Calculated properties

Bi5Sb3O14 [P-1] by GGA-PBEsol (remark: doubtful: the cell and its end members may not have kept one structure) -> ΔH_mix relative to Bi4O7 (P-1) and Sb4O7 (P-1) -36.96 meV per atom